DFT results

1. GaCdAsS (space group R3m): PBEsol B0 65 GPa